TbSb2 in Cmce | r2SCAN+rVV10 | C11 152 GPa | C12 28.0 GPa | C13 36.6 GPa | C22 165 GPa | C23 37.2 GPa | C33 95.7 GPa